Simulation summary

formula; case; functional; remark; result
initially clean Ge(100)-p(2×2) with buckled dimers after adsorption of 9.4 S atoms per nm²; A = 1.28 nm² per surface cell; r2SCAN+rVV10; "a rebuilt layer, which a real surface needn't reach; from a provisional projection"; "average back-bond ICOHP to Ge before surface modification (bonds that stay intact, surface Ge that receives 1 added S) -4.76 eV; bond-averaged ICOHP for intact back bonds from surface Ge with 1 added S to neighboring Ge, after modification -5.01 eV"
O-covered buckled-dimer Si₀.₅Ge₀.₅(100)-p(2×2) (19.6 O per nm², starting from the bare surface); A = 1.23 nm² per surface cell; r2SCAN+rVV10; "a rebuilt layer, which a real surface needn't reach; from a provisional projection; one random arrangement of the alloy"; "average back-bond ICOHP to Ge before surface modification (bonds that stay intact, surface Ge that receives 1 added O) -4.64 eV; bond-averaged ICOHP for intact back bonds from surface Ge with 1 added O to neighboring Ge, after modification -5.07 eV"